First-principles data

DFT-r2SCAN run on amorphous phase of In-Ga-Zn-O with 3:1:2 cation stoichiometry, O atom (bonded to 1 In, 1 Ga and 1 Zn; 2.89 Å from the defect) at an O vacancy holding two H (charge +2; as one H on metal and a hydroxyl; the missing O was bonded to 1 In and 2 Zn; nearest metals Zn at 1.9 Å, Zn at 2.0 Å, In at 2.1 Å, In at 3.3 Å and Ga at 3.4 Å) (remark: such values missed their lab check; a learned potential made the glass; the sign means little, as η is near 1) finished: C_Q(¹⁷O) = -4.07 MHz, electric-field-gradient (EFG) asymmetry η = 0.97
DD-PBE0 on HSE06 geometries run on rutile TiO2 (space group P42/mnm), Co on Ti's site, charge -1, spin 2, about D2h symmetry, nucleus: Ti with 6 O at 1.90 to 1.99 Å, 2.93 Å from the atom with the most spin, mean of 2 alike (remark: hardly checked against measurements for such a metal; the ground state is unsure) finished: ⁴⁷Ti isotropic hyperfine coupling constant = 0.41 MHz, dipolar hyperfine constant T for ⁴⁷Ti (A∥ = a_iso + 2T) = -0.15 MHz
r²SCAN+rVV10 run on Cl-covered Ru(10-10) (1.1 Cl atoms per nm² on the terrace), etch step *RuCl3 + *Cl → RuCl4(g) (the Ru is an adatom, and takes Cl from the terrace), 0.92 nm² cell (remark: not checked against measurements; a structure isn't fully relaxed; r2SCAN+rVV10's magnetism here may be an artefact; the open-shell product is less sure) finished: reaction energy to the separated products = 8.42 eV
DFT-r2SCAN run on SiO2 on Si0.5Ge0.5(001) coherently strained to Si, Si dangling bond (backed by two Si and one Ge, a centre of the Pb family) with added Cl near the interface, 0.9 Å into the Si0.5Ge0.5 from interface 1 (remark: one site in one model; shallow levels aren't counted; a lower structure may be missing) finished: thermodynamically stable charge state for all Fermi levels in the Si0.5Ge0.5 gap = 0.00 e
DFT-r2SCAN run on amorphous In-Ga-O with In:Ga = 1:2, In atom (neighbours O at 2.09, 2.12, 2.13, 2.26, 2.35 and 2.62 Å; nearest metal Ga at 3.10 Å; 5.3 Å from the defect) at an O vacancy (charge +1; the missing O was bonded to 1 In and 2 Ga; nearest metals Ga at 2.0 Å, In at 2.0 Å, Ga at 2.5 Å, Ga at 3.0 Å and Ga at 3.4 Å) (remark: not checked against measurements; a learned potential made the glass; this method's Ga and In couplings were 30 to 70% too small in two measured radicals; the isotropic part lacks core polarization; this form is never the stable one in HSE06) finished: ¹¹⁵In hyperfine tensor average (Axx + Ayy + Azz)/3 = 93.6 MHz, principal value of A(¹¹⁵In) with the smallest magnitude = 92.4 MHz, second-strongest principal hyperfine coupling to the indium-115 nucleus = 92.6 MHz, largest-magnitude principal value of the ¹¹⁵In hyperfine tensor = 95.9 MHz
RPBE//rev-vdW-DF2 run on reaction Ni(tmeda)Cl2* + Al* → Ni(tmeda)Cl* + AlCl* on Al-terminated Ni2Al3(10-11), tmeda: tetramethylethylenediamine (remark: this method puts whole depositions too far uphill) finished: reaction energy with each species adsorbed separately = -0.71 eV
rev-vdW-DF2 run on alpha-cristobalite SiO2 (101) surface carrying 4.9 × 10¹⁴ single silanols/cm², band of the symmetric N-C stretch of CH3 bonded to N (one mode per cell) at the reacting site after the step O-H* + SiMe2(NMe2)2 → O-SiMe2(NMe2)* + HNMe2, 1.6 nm² cell (remark: such values missed their lab check in r2SCAN+rVV10; the product may have lower forms) finished: harmonic wavenumber = 922 cm^-1
DFT-r2SCAN run on amorphous In-Ga-O with In:Ga = 2:1, O atom (bonded to 2 In and 1 Ga; 2.71 Å from the defect) at interstitial H (charge -1; as H on metal; nearest metals In at 1.8 Å, In at 2.0 Å, Ga at 2.4 Å, Ga at 3.3 Å and Ga at 3.6 Å) (remark: not checked against measurements; a learned potential made the glass; usually not the lowest form at this charge; without the cell's charged background, about 0.2 eV higher per unit of positive charge; with the core hole its sign may differ) finished: O 1s binding energy shift in the initial-state approximation, relative to the O mean in the pristine film = 0.20 eV, O 1s binding energy shift without final-state effects, relative to the same atom in the absence of the defect = -0.23 eV
LAK on r²SCAN geometries run on amorphous In-Ga oxide (In:Ga = 1:5), O atom (bonded to 1 In and 2 Ga; to 1 In and 3 Ga without the defect; 2.95 Å from the defect) at interstitial H (charge -1; as a hydroxyl; nearest metals Ga at 2.2 Å, Ga at 2.3 Å, In at 2.7 Å, Ga at 3.3 Å and Ga at 3.6 Å) (remark: such values missed their lab check; a learned potential made the glass; the structure isn't a minimum in HSE06; it may ionize in a larger cell; metals trap two of the electrons, and in HSE06 such forms are almost never as stable as charge +1) finished: C_Q(¹⁷O) = 4.95 MHz
DFT-r2SCAN run on vacant C site near the interface of SiO2 on 4H-SiC(11-20), 6.9 Å into the 4H-SiC from interface 1, at a site bonded to 4 Si (remark: one site in one model; a metastable level in HSE06; the same calculation in HSE06 missed its lab check) finished: Et − Ev (0/-1), 4H-SiC = 2.35 eV, Et − Ev (-1/-2), 4H-SiC = 2.32 eV
r²SCAN+rVV10//rev-vdW-DF2 run on reaction H2* → 2 H* on Al-terminated RuAl(100) precovered with 3.7 N(CH3)2 per nm², 1.07 nm² cell (remark: the same calculation in rev-vdW-DF2 missed its lab check on clean surfaces' barriers; the layer has a lower arrangement that the search missed; counts from the reactant's rearranged layer) finished: Ea of the reverse step, with the products adsorbed apart as the reference = 1.54 eV, ETS − E(gas-phase reactant) = 0.83 eV, transition-state energy relative to that on the clean surface, both referenced to the gas phase = 0.03 eV
DD-PBE0 on HSE06 geometries run on 3C-SiC, silicon on the carbon site, 3C polytype, charge +1, spin 1/2, about Cs symmetry, nucleus: Si with 3 C at 1.87 to 1.88 Å and 1 Si at 2.16 Å, 2.16 Å from the atom with the most spin finished: site spin magnetisation (Voronoi-cell integration) = 0.008 electrons
r²SCAN on r²SCAN+rVV10 geometries run on free-standing (010) slab of nonpolar orthorhombic (Pbcn) HfO2 with 6 cation layers, indexed on a 4.9 × 5.7 × 5.2 Å cell, with 2 H2O taken up on each face per 25 Å² cell (remark: not checked against measurements) finished: bulk energy difference ΔE, parent phase minus monoclinic (P21/c) phase = 92.7 meV per cation
LC-ωPBE-D3(BJ)/SMD//B3LYP-D4 run on oxidation of the In–P bond in the InP cluster model In(OH)2(H2O)-PH2 by H2O2 in aqueous solution, 3 further explicit waters, etchant at 1 mol/L, multistep oxidation (remark: this method missed its lab check; B3LYP-D4 and ωB97M-V disagree, so the saddle may be misplaced; the metal has fewer neighbors than in many solids, so may react far more easily than its film; the metal may hold too few waters; ωB97M-V's barriers on metals are below measured ones) finished: log₁₀(k_TST/s⁻¹) per bond (25 °C, [etchant] = 1 M) = -12.0
DFT-r2SCAN run on Mg at the Mo(110)/TaN(0001) coincidence interface with Ta-terminated WC-type TaN, one solute atom per 1.05 nm², matched at 15:14 surface cells, rotated by 0.4°, TaN strained by 1.4% and -0.7% (remark: not checked against measurements; an idealized interface, with no sites tried inside the TaN) finished: segregation energy at the most stable site, relative to a substitutional site in bulk Mo (negative = favorable segregation) = -0.08 eV
DFT-r2SCAN run on amorphous In-Zn-O with In:Zn = 1:1, O atom (bonded to 3 In and 1 Zn at 2.07 to 2.30 Å), defect-free, quenched sample 5 (remark: such values missed their lab check; a learned potential made the glass) finished: C_Q(¹⁷O) = 3.52 MHz, electric-field-gradient (EFG) asymmetry η = 0.05
LAK on r²SCAN geometries run on amorphous Ga-Zn-O with Ga:Zn = 1:1, Zn atom (bonded to 4 O; 2.49 Å from the defect) (the lower in coupling of 2 such) at interstitial H (charge +1; as a hydroxyl; nearest metals Zn at 2.4 Å, Zn at 2.5 Å, Zn at 2.5 Å, Ga at 3.0 Å and Zn at 3.0 Å) (remark: such values missed their lab check; a learned potential made the glass) finished: electric quadrupole interaction constant C_Q(⁶⁷Zn) = -18.4 MHz
PBEsol on r²SCAN geometries run on interstitial Na in amorphous Ru70Ta30, relaxed from the largest voids, mean over sites (remark: not checked against measurements; a learned potential made the glass; some hops end in hardly any well; a lower path may be missing) finished: solution energy at the saddle point of the lowest-barrier hop, relative to bulk Na = 4.64 eV
PBEsol on HSE06 geometries run on monoclinic ZrO2, substitutional silicon impurity at the zirconium site neighboring a substitutional silicon impurity at the zirconium site, charge -1, spin 1/2, about C1 symmetry, nucleus: Zr with 7 O at 2.03 to 2.31 Å, 5.79 Å from the atom with the most spin (remark: not checked against measurements; this charge is never the stable one) finished: quadrupolar coupling constant of ⁹¹Zr = -26.2 MHz
DD-r²SCAN run on AlN, substitutional chromium impurity at the aluminum site, net spin 1 μB at charge +2 and 2 μB at charge +1 finished: charge-state transition level (+2/+1) referenced to the VBM = 0.34 eV, charge-state transition level (+2/+1) under the CBM = 6.31 eV
DD-PBE0 on HSE06 geometries run on tetragonal SrTiO3 (space group I4/mcm), Mo on Ti's site, charge +1, spin 1/2, about C1 symmetry, nucleus: Ti with 6 O at 1.89 to 2.02 Å, 3.92 Å from the atom with the most spin (remark: hardly checked against measurements for such a metal; some of the distortion may be the host's own) finished: ⁴⁷Ti isotropic hyperfine coupling constant = 1.94 MHz, dipolar hyperfine constant T for ⁴⁷Ti (A∥ = a_iso + 2T) = 0.53 MHz
DFT-r2SCAN run on Ir (space group Fm-3m, #225), substitutional-interstitial Mn-H pair (Mn on the Ir site), 108-site supercell (remark: not checked against measurements) finished: Eb of the most stable configuration found (Eb > 0 for attraction) = 0.165 eV
DFT-r2SCAN run on α-AlF3, substitutional niobium impurity at the aluminum site (remark: the spin is unsure) finished: number of singly occupied orbitals in the +2 charge state = 0.0, number of singly occupied orbitals in the +1 charge state = 1, number of singly occupied orbitals in the 0 charge state = 2, number of singly occupied orbitals in the -1 charge state = 3, Nb local moment for q = +1 (PAW sphere) = 0.82 μ_B, Nb local moment for q = 0 (PAW sphere) = 1.61 μ_B
PBEsol ΔSCF on r²SCAN+rVV10 geometries run on β-Si3N4(0001) carrying 6.0 F nm⁻² and 6.0 NH nm⁻², surface Si atom (bonded to 3 N, and to C of the adsorbate; 1.2 Å below the adsorbate-free surface's top heavy atom) beside reacted AlEt3 (split into C4H10AlF (with F from the slab, on F) and C2H5 (on Si)), coverage 0.67 per nm² (remark: its lab check passed, but had no case like this; other products may be lower) finished: binding energy Eb of the silicon 2p3/2 level with respect to the vacuum level of the surface without adsorbates (calibrated to one measured line) = 106.29 eV, binding energy offset of the silicon 2p3/2 photoemission peak from the substrate's own peak = -0.34 eV